Computed values

Compound; Space group; Method; Result
LaSbS; P4/nmm; r2SCAN+rVV10; "ρ_calc 6.16 g/cc; energy above the convex hull of competing phases -89 meV/atom; atomisation energy per atom 5.21 eV/atom; total DOS at the Fermi energy 0.09 per eV per atom"
Pb3Zn4S4; P3m1; PBEsol; "ρ_calc 6.63 g/cc; total DOS at the Fermi energy 0.17 per eV per atom"
IrNa3H6; P21/c; r2SCAN; "ρ_calc 4.18 g/cc; energy above the convex hull of competing phases 24 meV/atom; atomisation energy per atom 2.88 eV/atom"
Ta2CAs; P63/mmc; r2SCAN; "ρ_calc 13.12 g/cc; energy above the convex hull of competing phases -1 meV/atom; atomisation energy per atom 7.27 eV/atom; total DOS at the Fermi energy 0.29 per eV per atom"
Tl2LuLi; F-43m; r2SCAN; "ρ_calc 10.07 g/cc; energy above the convex hull of competing phases 312 meV/atom; atomisation energy per atom 2.54 eV/atom; total DOS at the Fermi energy 0.50 per eV per atom"
NaGaGeSe4; I-4; r2SCAN+rVV10; "ρ_calc 4.21 g/cc; energy above the convex hull of competing phases 24 meV/atom; atomisation energy per atom 3.42 eV/atom"
TlIrO4; P2/m; vdW-DF3-opt2; "ρ_calc 10.03 g/cc; energy above the convex hull of competing phases 152 meV/atom; total DOS at the Fermi energy 0.45 per eV per atom"
PbBaCl4; I41/amd; r2SCAN; "ρ_calc 4.38 g/cc; energy above the convex hull of competing phases 16 meV/atom; atomisation energy per atom 3.83 eV/atom"
ZrO(OH)2·6H2O; P2/m; r2SCAN+rVV10; "ρ_calc 1.99 g/cc; energy above the convex hull of competing phases 54 meV/atom; atomisation energy per atom 4.04 eV/atom"
SnCsSb; Imm2; r2SCAN+rVV10; "ρ_calc 5.11 g/cc; energy above the convex hull of competing phases 30 meV/atom; atomisation energy per atom 2.77 eV/atom"
cubic double perovskite BiNaRb2F6; -; r2SCAN+rVV10; "ρ_calc 4.84 g/cc; energy above the convex hull of competing phases 21 meV/atom; atomisation energy per atom 3.94 eV/atom"
AlMg; Pm-3m; r2SCAN; "ρ_calc 2.26 g/cc; energy above the convex hull of competing phases 92 meV/atom; atomisation energy per atom 2.58 eV/atom; total DOS at the Fermi energy 0.34 per eV per atom"